ErZnAsO [P4/nmm], (101) surface, ending in Er over ZnO
functional: r²SCAN
Δz of surface Er (positive away from the slab center): -0.27 Å

orthorhombic Fe4CaO6(001) surface [#63], half a layer of O termination above Fe
functional: r²SCAN+U
Δz of surface O (positive away from the slab center): -0.21 Å

orthorhombic Al2PtY(010) surface [#63], Y termination above 2 Al
functional: r²SCAN
Δz of surface Y (positive away from the slab center): -0.13 Å

triclinic AuPS4(110) surface [#2], S termination above S and S
functional: r²SCAN+rVV10
Δz of surface S (positive away from the slab center): 0.04 Å